Calculated properties

interstitial hydrogen in amorphous indium gallium zinc oxide (In:Ga:Zn = 1:2:1), realization no. 6 of the 171-atom cell, electron chemical potential at the CBM, atomic reference ½H2 by HISS (remark: a learned potential made the glass; the activation energy is too high, to judge by measurements) -> E_form,min + E_mig (long-range), charge +1 0.64 eV
interstitial hydrogen in amorphous indium gallium zinc oxide (In:Ga:Zn = 10:1:1), realization no. 2 of the 177-atom cell, electron chemical potential at the CBM, atomic reference ½H2 by DD-PBE0 (remark: a learned potential made the glass; the activation energy is too high, to judge by measurements) -> E_form,min + E_mig (long-range), charge +1 0.01 eV